| Compound | Symmetry | Method | Bulk modulus B [GPa] |
|---|---|---|---|
| La2CuSi | Pmmm | HSE06 | 56 |
| VWIrCu | Pmmm | PBEsol | 276 |
| MgHg3O4 | Pmmm | PBEsol | 124 |
| BaSrSc2Se6 | Cm | MACE-MPA-0+D3(BJ) (machine-learned potential) | 37 |
| V4NiGaC2 | P-6m2 | PBEsol | 211 |
| K2RbBiF6 | R3 | PBEsol | 26 |
| RbLiZrF6 | P312 | PET-MAD-S 1.6 (machine-learned potential) | 28 |
| Ag2Cu2Sn | I4mm | MACE-MPA-0 (machine-learned potential) | 80 |
| Hf2N | R-3m | PBEsol | 182 |
| LaZnGa | Imm2 | PET-OMat-S (machine-learned potential) | 52 |
| Hf2Zr3Rh | R-3m | SevenNet-l3i5 (machine-learned potential) | 115 |
| ZrPb2 | Cmcm | PBEsol | 81 |